Computed values

compound, space group, functional, result
Ba2SrSc, P4mm, rev-vdW-DF2, formation energy 0.21 eV per atom
monoclinic BKMgO3, "C2/c, no. 15", HSE06+BSE, binding energy of the lowest direct exciton 0.961 eV; energy of the lowest bright exciton 5.205 eV; refractive index at 589 nm with excitons 1.696